Simulation summary

Task: estimate the hybrid DFT (HSE06) result for selenium-site chlorine (site 1 of 5) in Pt<sub>4</sub>SSe<sub>5</sub>Te<sub>2</sub> in P3m1, trigonal (site fraction 1/15) (remark: doubtful: it includes the strain energy of another functional's geometry).
Answer: substitution energy E<sub>sub</sub> 0.72 eV

Q: What does DFT (r2SCAN) give for Ta<sub>3</sub>Pd<sub>2</sub> in I4/mmm, tetragonal?
A: The density of states within about 0.4 eV of the Fermi energy is 0.694 states/eV per atom.